Computed values

Q: What does HSE06 ΔSCF on r²SCAN+rVV10 geometries give for a C atom (in C5MoO5; bonded to O and Mo; C-O 1.15 Å, C-Mo 1.96 Å) of the adsorbed product of the step Mo(CO)6 → Mo(CO)5* + CO on (101) face of alpha-cristobalite SiO2 carrying 4.9 hydroxyls per square nanometre as single silanols (coverage 0.61 per nm²) (remark: not checked against measurements; the product may have lower forms)?
A: The core-level C 1s binding-energy shift (relative to C bonded to O and Mo in gaseous hexacarbonylmolybdenum) is -1.66 eV.

Q: What does PBEsol ΔSCF on r²SCAN+rVV10 geometries give for a C atom (bonded to 2 H, N and C; one of 3 alike) of intact adsorbed NEt3 on OH-terminated amorphous HfO2 (6.7 OH nm⁻²) (coverage 0.84 per nm²) (remark: not checked against measurements; one small patch, and a learned potential made the glass)?
A: The core-level C 1s binding-energy shift (relative to C bonded to 2 H, N and C in gaseous NEt3) is -1.10 eV.

Q: What does r²SCAN ΔSCF on r²SCAN+rVV10 geometries give for a C atom (bonded to H, O and 2 C) of intact adsorbed iPrOH on bare Ru(0001) (coverage 0.99 per nm²) (remark: not checked against measurements)?
A: The core-level C 1s binding-energy shift (relative to C bonded to H, O and 2 C in gaseous iPrOH, after adding the adsorbate-free surface's work function) is -0.92 eV, the initial-state part of the C 1s shift (relative to C bonded to H, O and 2 C in gaseous iPrOH, after adding the adsorbate-free surface's work function) is 1.66 eV and the final-state (screening) part of the C 1s shift (relative to C bonded to H, O and 2 C in gaseous iPrOH, after adding the adsorbate-free surface's work function) is -2.58 eV.